Computed values

PBE+U run on Bi2FeAlO6 in R3, Si substituting for Al, 1 in 4 finished: total spin magnetic moment of the cell = 19 μ_B, maximum local spin moment = 4.126 μ_B
B3LYP run on Mo2Se3Te in P3m1, Bi substituting for Se (site 2 of 3), 1 in 12 (remark: doubtful) finished: total spin magnetic moment of the cell = 0.500 μ_B, maximum local spin moment = 0.107 μ_B
r2SCAN run on Ga4SnSiO10 in Amm2, N substituting for O (site 2 of 6), 5% N finished: total spin magnetic moment of the cell = 1 μ_B, maximum local spin moment = 0.596 μ_B
PBEsol run on ordered Ge0.25Si0.75O2 in C2/m, v_Si^0 (site 1 of 2), 36-atom supercell (remark: doubtful: the moment doesn't fit the electron count, so bands are partly filled on this k-mesh) finished: total spin magnetic moment of the cell = 3.241 μ_B, maximum local spin moment = 0.374 μ_B
r2SCAN run on ordered Zr0.25Hf0.75O2 in P2/m, N_O (site 3 of 4), 1 in every 16 substituted finished: total spin magnetic moment of the cell = 1 μ_B, maximum local spin moment = 0.659 μ_B
PBE run on zinc-blende AlP in F-43m, S substituting for P, 1 in 16 (remark: doubtful) finished: total spin magnetic moment of the cell = 0.097 μ_B, maximum local spin moment = 0.001 μ_B
r2SCAN+rVV10 run on CuInS2 in P63/mmc, Ni_Cu, 1 in every 8 substituted finished: total spin magnetic moment of the cell = 1 μ_B, maximum local spin moment = 0.839 μ_B
r2SCAN run on ZrTi3O8 in Cm, neutral Ti vacancy (site 3 of 3), 36-atom cell finished: total spin magnetic moment of the cell = 4 μ_B, maximum local spin moment = 0.610 μ_B
PBEsol run on CrF3 in R-3c, v_F^0, 32-atom supercell finished: total spin magnetic moment of the cell = 25 μ_B, maximum local spin moment = 3.163 μ_B
LDA run on SrCaO2 in R-3m, P substituting for O, 1 in 14 finished: total spin magnetic moment of the cell = 0.997 μ_B, maximum local spin moment = 0.299 μ_B
HSE06 run on Bi4Se3Te3 in Cm, Si substituting for Bi (site 3 of 4), 1 in 12 (remark: doubtful) finished: total spin magnetic moment of the cell = 0.500 μ_B, maximum local spin moment = 0.097 μ_B
LDA run on SSb4Se2Te3, Bi_Se (6-fold site) in a sheet, 1 in every 4 substituted (remark: doubtful) finished: total spin magnetic moment of the cell = 0.333 μ_B, maximum local spin moment = 0.121 μ_B